Simulation summary

Within HSE06 + spin-orbit coupling, the AlₓGa₁₋ₓN (x = 0.625)–AlN heterointerface on Al₀.₆₂₅Ga₀.₃₇₅N(0001) is found to have a ΔE_c (AlN relative to Al₀.₆₂₅Ga₀.₃₇₅N) of 0.625 eV, a theoretical bandgap of Al₀.₆₂₅Ga₀.₃₇₅N of 4.606 eV and a theoretical bandgap of AlN of 5.426 eV. Within r²SCAN with HSE06 band edges, CdS(0001) with a Pt₃Ga overlayer (remark: this method failed its lab check) is found to have an electron barrier height of 0.82 eV and a hole barrier height of 1.34 eV. Within r²SCAN+rVV10, cubic CaF₂(110) deposited on cubic TiN(100) (remark: an idealized interface; this method failed its lab check) is found to have a clamped-ion interfacial 1/C of 3.6 m²/F and an EOT adder in the frozen-ion approximation of 1.2 Å. ZnS0.4375Te0.5625/Zn0.8125Mg0.1875Se on GaAs(001) was studied in HSE06 + spin-orbit coupling, where its ΔE_c (Zn₀.₈₁₂₅Mg₀.₁₈₇₅Se relative to ZnS₀.₄₃₇₅Te₀.₅₆₂₅) equals -0.310 eV, its ΔE_v (ZnS₀.₄₃₇₅Te₀.₅₆₂₅ relative to Zn₀.₈₁₂₅Mg₀.₁₈₇₅Se) equals 0.817 eV, its theoretical bandgap of ZnS₀.₄₃₇₅Te₀.₅₆₂₅ equals 1.982 eV and its theoretical bandgap of Zn₀.₈₁₂₅Mg₀.₁₈₇₅Se equals 2.490 eV. Within r²SCAN+rVV10, a NbN(100) contact to 1L-ZrSe₂ is found to have an unrelaxed separation energy per unit area of 1.386 J/m2, an equilibrium interlayer distance d_eq of 2.718 Å, a contact work function of 3.214 eV and a vacuum level shift on adding the 2D layer of 1.787 eV. Within r²SCAN+rVV10 with HSE06 band edges, tetragonal Zr₃GeO₈(001) with a cubic Rb₂PbCl₆(100) overlayer is found to have a ΔE_v (Rb₂PbCl₆ relative to Zr₃GeO₈) of 0.51 eV and a ΔE_c (Rb₂PbCl₆ relative to Zr₃GeO₈) of -2.93 eV. Si(110) with a Rh₂P overlayer was studied in r²SCAN with HSE06 band edges (remark: this method failed its lab check), where its electron barrier height equals 0.64 eV and its hole barrier height equals 0.47 eV. Within r²SCAN+rVV10, a film of AgMg(110) on Ru-ended RuSi(111) (caesium chloride type) is found to have an ideal work of separation of 2.57 J/m2, a work of adhesion (limited to the metal's work of cohesion) of 2.18 J/m2, a Young–Dupré contact angle of 0 degrees and an interlayer distance at the interface of 1.86 Å. a crystalline Nb₃MoC₄ gate on a-Al₂O₃, interfacial oxygen 2 nm⁻² was studied in DFT (r2SCAN) (remark: a learned potential made the glass), where its vacuum WF of the gate electrode with the dielectric removed equals 5.551 eV and its unrelaxed interfacial separation energy per unit area equals 2.071 J/m2. Si(111) with a NbH₂ overlayer was studied in DFT (r2SCAN), where its γ_int equals 0.87 J/m2. Within r²SCAN+rVV10, cubic HfW₂(110) deposited on orthorhombic FeP₂(010) (remark: this method failed a lab check: work of separation) is found to have an ideal work of separation of 4.11 J/m2. a Ta(111) contact to 1L-ZrS₂ was studied in r²SCAN+rVV10 with HSE06 band edges (remark: the sheet didn't stay whole; this method failed a lab check: a barrier's change between two contacts, against spectra), where its electron barrier height equals 0.755 eV and its hole barrier height equals 1.231 eV. CaSnO3/SrHfO3 on NdScO3(001) was studied in a dielectric-dependent hybrid + spin-orbit coupling (remark: this method failed a lab check: barrier for electrons), where its ΔE_c (SrHfO₃ relative to CaSnO₃) equals 1.894 eV. Within r²SCAN+rVV10 with HSE06 band edges, F-43m ErAuSn(100) on P41212 TeO2(101) (remark: 4f levels left out) is found to have a ΔE_v (ErAuSn relative to TeO₂) of 2.41 eV and a ΔE_c (ErAuSn relative to TeO₂) of -1.69 eV. Within HSE06 + spin-orbit coupling, the AlₓGa₁₋ₓN (x = 0.5)–AlN heterointerface on GaN(0001) (remark: this method failed a lab check: barrier for holes) is found to have a ΔE_v (Al₀.₅Ga₀.₅N relative to AlN) of 0.166 eV. P4/mmm NbRu(111) on R-3m KPrS2(10-14) was studied in r²SCAN+rVV10 with HSE06 band edges (remark: this method failed a lab check: a barrier's change between two metals on one substrate; 4f levels left out), where its electron barrier height equals 0.53 eV and its hole barrier height equals 2.54 eV. orthorhombic AgCu₂PS₄(010) with a rhombohedral Ga₃PO₇(112̄0) overlayer was studied in r²SCAN+rVV10 with HSE06 band edges, where its ΔE_v (Ga₃PO₇ relative to AgCu₂PS₄) equals -2.42 eV and its ΔE_c (Ga₃PO₇ relative to AgCu₂PS₄) equals 0.55 eV. Within DFT (r2SCAN), SiGe(110) with a NbS overlayer is found to have a γ_int of 0.68 J/m2. Within r²SCAN+rVV10, hexagonal Nb₂GaC(0001) deposited on orthorhombic YScO₃(110) is found to have a shortest nearest-neighbour distance across the interface of 2.14 Å and an interface dipole of 1.64 eV. Within HSE06 + spin-orbit coupling, Si0.875Ge0.125/Si on Si0.875Ge0.125(001) is found to have a ΔE_c (Si relative to Si₀.₈₇₅Ge₀.₁₂₅) of -0.100 eV, a ΔE_v (Si₀.₈₇₅Ge₀.₁₂₅ relative to Si) of 0.077 eV, a theoretical bandgap of Si₀.₈₇₅Ge₀.₁₂₅ of 1.071 eV and a theoretical bandgap of Si of 1.047 eV. a film of Ir(111) on ZnF₂(110) (rutile type) was studied in r²SCAN+rVV10, where its interlayer distance at the interface equals 2.16 Å. Within DFT (r2SCAN), Se in place of As at the interface of Al0.5Ga0.5As on GaAs(001) (1.56×10¹⁴ per cm²) is found to have a segregation energy E_seg from the GaAs interior of -0.07 eV, a segregation energy E_seg from the Al₀.₅Ga₀.₅As interior of 0.02 eV and a site-energy difference ΔE (Al₀.₅Ga₀.₅As interior − GaAs interior) of -0.09 eV. Within r²SCAN+rVV10, a Cu(111) contact to 1L-α-In₂Se₃ (octahedral In down) is found to have an unrelaxed separation energy per unit area of 1.234 J/m2, an equilibrium interlayer distance d_eq of 2.208 Å, a contact work function of 5.077 eV and a vacuum level shift on adding the 2D layer of -1.104 eV. Within r²SCAN+rVV10, orthorhombic SrZrO₃(010) deposited on hexagonal WC(101̄0) (remark: it rests on a soft mode; an idealized interface; this method failed its lab check) is found to have an ion-relaxed inverse interfacial capacitance C_i⁻¹ of -0.3 m²/F and an extra SiO₂-equivalent thickness with electronic and lattice screening of -0.1 Å. Pnma InSbS3(001) on R-3m NaHF2(11-20) was studied in r²SCAN+rVV10, where its ideal work of separation equals 0.17 J/m2, its shortest nearest-neighbour distance across the interface equals 2.70 Å and its interface dipole equals 0.25 eV. orthorhombic GeSe(100) deposited on orthorhombic LiC(112) was studied in r²SCAN+rVV10, where its ideal work of separation equals 0.30 J/m2, its shortest nearest-neighbour distance across the interface equals 2.77 Å and its interface dipole equals 0.04 eV. TiS on AlGaN2(10-10) was studied in r²SCAN with HSE06 band edges (remark: this method failed its lab check), where its electron barrier height equals 1.39 eV and its hole barrier height equals 2.79 eV. Within r²SCAN+rVV10, cubic Mo(110) deposited on cubic Rh₂P(110) is found to have an ideal work of separation of 4.37 J/m2, a shortest nearest-neighbour distance across the interface of 2.58 Å and a work function of Mo minus that of Rh₂P of -0.23 eV. Within r²SCAN+rVV10, tetragonal V₃B₂(100) deposited on orthorhombic Cu₂MgSiSe₄(110) is found to have a shortest nearest-neighbour distance across the interface of 2.09 Å and an interface dipole of -0.44 eV. N_Si at the CoSi₂(110)/Si(110) interface (0.8×10¹⁴/cm²) was studied in DFT (r2SCAN) (remark: another sort of site lies lower; the contact is strongly strained; an idealized interface; this method failed its lab check), where its E_seg (from bulk Si) equals -0.90 eV and its segregation energy E_seg from the CoSi₂ interior equals -2.60 eV. crystalline Cu on amorphous ZrO2 with 7 O/nm² between them was studied in DFT (r2SCAN) (remark: a learned potential made the glass; this method failed its lab check), where its eWF equals 5.481 eV. Within DFT (r2SCAN), a largely disordered OsZr gate on a-ZrO₂ (remark: a learned potential made the glass) is found to have a vacuum WF of the gate electrode with the dielectric removed of 3.449 eV and an unrelaxed interfacial separation energy per unit area of 4.541 J/m2.